Simulation summary

Formula & Symmetry & Method & Result \\
\hline
Cu$_{4}$BeZn$_{3}$ & P4/mmm & r2SCAN & root-mean-square Fermi speed ⟨v_F²⟩^(1/2) 11.72 10⁵ m/s; plasma frequency for light polarized along a 8.66 eV; b-axis plasma energy ħω_p 8.66 eV; plasma frequency for light polarized along c 8.22 eV \\
Ba$_{5}$SnBr$_{4}$ & I4/m & r2SCAN & root-mean-square Fermi speed ⟨v_F²⟩^(1/2) 5.25 10⁵ m/s; plasma frequency for light polarized along a 2.69 eV; b-axis plasma energy ħω_p 2.69 eV; plasma frequency for light polarized along c 3.20 eV \\
B2 TaMo & - & r2SCAN & root-mean-square Fermi speed ⟨v_F²⟩^(1/2) 8.66 10⁵ m/s; plasma frequency for light polarized along a 8.08 eV; b-axis plasma energy ħω_p 8.08 eV; plasma frequency for light polarized along c 8.08 eV \\
Nb$_{2}$O$_{3}$F$_{3}$ & C2/c & r2SCAN & root-mean-square Fermi speed ⟨v_F²⟩^(1/2) 4.24 10⁵ m/s \\
Ti$_{2}$Ni$_{2}$Cd & P4/mbm & r2SCAN & root-mean-square Fermi speed ⟨v_F²⟩^(1/2) 3.74 10⁵ m/s; plasma frequency for light polarized along a 2.91 eV; b-axis plasma energy ħω_p 2.91 eV; plasma frequency for light polarized along c 5.16 eV \\
Hf$_{13}$Zr$_{4}$C$_{8}$ & P3m1 & r2SCAN & root-mean-square Fermi speed ⟨v_F²⟩^(1/2) 2.98 10⁵ m/s; plasma frequency for light polarized along a 3.18 eV; b-axis plasma energy ħω_p 3.18 eV; plasma frequency for light polarized along c 0.78 eV; intermediate-to-minimum plasma frequency ratio 4.1 \\
TiW$_{3}$ & Immm & r2SCAN & root-mean-square Fermi speed ⟨v_F²⟩^(1/2) 5.13 10⁵ m/s \\
Al2Si & Immm & r2SCAN & root-mean-square Fermi speed ⟨v_F²⟩^(1/2) 15.52 10⁵ m/s \\
ZnAl$_{2}$Ge & P4/mmm & r2SCAN & root-mean-square Fermi speed ⟨v_F²⟩^(1/2) 15.60 10⁵ m/s; plasma frequency for light polarized along a 11.68 eV; b-axis plasma energy ħω_p 11.68 eV; plasma frequency for light polarized along c 11.44 eV \\
LiSn$_{4}$ & P-6m2 & r2SCAN & root-mean-square Fermi speed ⟨v_F²⟩^(1/2) 11.75 10⁵ m/s; plasma frequency for light polarized along a 9.13 eV; b-axis plasma energy ħω_p 9.13 eV; plasma frequency for light polarized along c 6.85 eV \\
Ta$_{2}$WRe & P4/nmm & r2SCAN & root-mean-square Fermi speed ⟨v_F²⟩^(1/2) 8.36 10⁵ m/s \\
MgGe & Cmcm & r2SCAN & root-mean-square Fermi speed ⟨v_F²⟩^(1/2) 8.72 10⁵ m/s; plasma frequency for light polarized along a 2.34 eV; b-axis plasma energy ħω_p 2.18 eV; plasma frequency for light polarized along c 5.82 eV \\
LiAu$_{2}$Sn & Fm-3m & r2SCAN & root-mean-square Fermi speed ⟨v_F²⟩^(1/2) 11.30 10⁵ m/s; plasma frequency for light polarized along a 7.01 eV; b-axis plasma energy ħω_p 7.01 eV; plasma frequency for light polarized along c 7.01 eV \\
NdPdSb2 & P4/nmm & r2SCAN & root-mean-square Fermi speed ⟨v_F²⟩^(1/2) 4.76 10⁵ m/s; plasma frequency anisotropy ω$_{p}$,max/ω$_{p}$,min 1.89 \\
GaAl$_{4}$ & R-3m & r2SCAN & root-mean-square Fermi speed ⟨v_F²⟩^(1/2) 14.52 10⁵ m/s; plasma frequency for light polarized along a 11.21 eV; b-axis plasma energy ħω_p 11.21 eV; plasma frequency for light polarized along c 11.37 eV \\
CsRu$_{2}$P$_{2}$ & I4/mmm & r2SCAN & root-mean-square Fermi speed ⟨v_F²⟩^(1/2) 4.45 10⁵ m/s; plasma frequency for light polarized along a 3.74 eV; b-axis plasma energy ħω_p 3.74 eV; plasma frequency for light polarized along c 1.18 eV; intermediate-to-minimum plasma frequency ratio 3.2 \\
Hf$_{2}$CN & R-3m & r2SCAN & root-mean-square Fermi speed ⟨v_F²⟩^(1/2) 9.94 10⁵ m/s; plasma frequency for light polarized along a 6.97 eV; b-axis plasma energy ħω_p 6.97 eV; plasma frequency for light polarized along c 6.65 eV \\
PtAu$_{4}$ & I4/mmm & r2SCAN & root-mean-square Fermi speed ⟨v_F²⟩^(1/2) 9.86 10⁵ m/s; plasma frequency for light polarized along a 7.07 eV; b-axis plasma energy ħω_p 7.07 eV; plasma frequency for light polarized along c 7.40 eV \\
WRe$_{2}$Al & Fm-3m & r2SCAN & root-mean-square Fermi speed ⟨v_F²⟩^(1/2) 6.18 10⁵ m/s \\
Lu$_{3}$S$_{4}$ & Cmmm & r2SCAN & root-mean-square Fermi speed ⟨v_F²⟩^(1/2) 8.19 10⁵ m/s; plasma frequency for light polarized along a 3.41 eV; b-axis plasma energy ħω_p 4.24 eV; plasma frequency for light polarized along c 4.31 eV \\
Li$_{2}$In$_{3}$Ge$_{3}$ & Imm2 & r2SCAN & root-mean-square Fermi speed ⟨v_F²⟩^(1/2) 7.28 10⁵ m/s; plasma frequency for light polarized along a 4.08 eV; b-axis plasma energy ħω_p 3.90 eV; plasma frequency for light polarized along c 4.02 eV \\
MgAu$_{2}$Ga & P6$_{3}$/mmc & r2SCAN & root-mean-square Fermi speed ⟨v_F²⟩^(1/2) 11.69 10⁵ m/s; plasma frequency for light polarized along a 7.29 eV; b-axis plasma energy ħω_p 7.29 eV; plasma frequency for light polarized along c 4.24 eV \\
CsBa2LaNi8P8 & P4/nmm & r2SCAN & root-mean-square Fermi speed ⟨v_F²⟩^(1/2) 4.67 10⁵ m/s; plasma frequency for light polarized along a 5.08 eV; b-axis plasma energy ħω_p 5.08 eV; plasma frequency for light polarized along c 0.37 eV; intermediate-to-minimum plasma frequency ratio 13.7 \\
CsHo$_{2}$Te$_{3}$ & P6$_{3}$/mmc & r2SCAN & root-mean-square Fermi speed ⟨v_F²⟩^(1/2) 6.03 10⁵ m/s; intermediate-to-minimum plasma frequency ratio 4.5 \\